First-principles data

r²SCAN+rVV10 run on InSb3O6 (I-42m, #121) finished: density = 6.33 g/cc, E_compound − E_competing phases = 50 meV atom⁻¹, E_coh = 4.33 eV/atom
r2SCAN meta-GGA run on Tl2CuCdInTe4 (Cm), no spin finished: density = 7.25 g/cc, E_coh = 2.64 eV/atom
r2SCAN meta-GGA run on ordered Cd0.25Zn0.75Sb2 (C2, #5) finished: density = 5.49 g/cc, E_compound − E_competing phases = 12 meV atom⁻¹, E_coh = 2.23 eV/atom
r2SCAN meta-GGA run on FeCoGe2 (P21) finished: density = 8.67 g/cc, E_compound − E_competing phases = 151 meV atom⁻¹, E_coh = 4.25 eV/atom, electronic DOS g(E_F) = 0.43 per eV per atom
r2SCAN meta-GGA run on 4H-Si (P63/mmc) finished: density = 2.31 g/cc, E_compound − E_competing phases = 4 meV atom⁻¹, E_coh = 4.66 eV/atom; vs experiment: Si (cubic, Fd-3m): density 2.33 g/cm³ (298 K); Si (diamond structure, Fd-3m): cohesive energy 4.63 eV per atom
r2SCAN meta-GGA run on dimolybdenum boride (Mo2B) (I4/m, #87) finished: density = 9.23 g/cc, E_compound − E_competing phases = 16 meV atom⁻¹, E_coh = 6.13 eV/atom, electronic DOS g(E_F) = 0.66 per eV per atom; vs experiment: Mo2B (tetragonal, I4/mcm): density 9.26 g/cm³
DFT (PBEsol) run on RhNiLiSb (P4/nmm, #129) finished: density = 8.88 g/cc, electronic DOS g(E_F) = 0.56 per eV per atom
r2SCAN meta-GGA run on scandium carbodiimide (Sc2(CN2)3) (R-3c, #167) finished: density = 2.35 g/cc, E_compound − E_competing phases = -66 meV atom⁻¹, E_coh = 6.29 eV/atom
DFT (PBEsol) run on OsWTaB (Cmc2_1, #36) finished: density = 17.97 g/cc, E_compound − E_competing phases = 120 meV atom⁻¹, electronic DOS g(E_F) = 0.28 per eV per atom
r2SCAN meta-GGA run on Fe6Al8Si3Te8 (P2/c) finished: density = 4.89 g/cc, E_compound − E_competing phases = 112 meV atom⁻¹, E_coh = 3.87 eV/atom, electronic DOS g(E_F) = 0.11 per eV per atom
r²SCAN+rVV10 run on Ac3AsSe2 (Immm) finished: density = 7.96 g/cc, E_compound − E_competing phases = 3 meV atom⁻¹, E_coh = 5.40 eV/atom, electronic DOS g(E_F) = 0.41 per eV per atom
r²SCAN+rVV10 run on CuPtMg2 (Fm-3m, #225) finished: density = 8.42 g/cc, E_compound − E_competing phases = 26 meV atom⁻¹, E_coh = 3.97 eV/atom, electronic DOS g(E_F) = 0.30 per eV per atom
r²SCAN+D4 run on NbI4 (Cmc21) finished: density = 5.30 g/cc, E_compound − E_competing phases = 6 meV atom⁻¹; vs experiment: density 5.6 g/cm³
r²SCAN+rVV10 run on Y2Sr6O9 (P-3m1, #164) finished: density = 5.19 g/cc, E_coh = 6.00 eV/atom
r2SCAN meta-GGA run on Al2PtLi (Fm-3m, #225) finished: density = 7.69 g/cc, E_compound − E_competing phases = -23 meV atom⁻¹, E_coh = 4.50 eV/atom, electronic DOS g(E_F) = 0.23 per eV per atom
r2SCAN meta-GGA run on Li7B8C8 (P-3m1, #164) finished: density = 2.11 g/cc, E_compound − E_competing phases = 42 meV atom⁻¹, E_coh = 5.66 eV/atom, electronic DOS g(E_F) = 0.22 per eV per atom